Calculated properties

1. ZnPtLa₂Si₂ (space group P-6m2, hexagonal): HSE06 (remark: doubtful: it includes the strain energy of another functional's geometry) energy of formation -0.98 eV per atom
2. PtRuSc₂ (space group P4/mmm, tetragonal): AM05 density of states within about 0.2 eV of the Fermi level 0.255 states/eV per atom